According to r²SCAN, for one domain at 0 K, wurtzite lithium bromide (P6_3mc) has an abs(d_33) of 16.3 pC/N.